Calculated properties

cubic Ga₁₆PN₁₅(111) slab (Im-3m)
functional: r²SCAN
remark: perhaps lowered by a distortion
surface energy: 0.7 J/m²

orthorhombic Ga₂La₂Si (Cmcm)
functional: r²SCAN+rVV10
density: 6.07 g/cm³
energy above competing phases: 8 meV/atom
cohesive energy: 4.68 eV/atom
states at Fermi level: 0.47 per eV per atom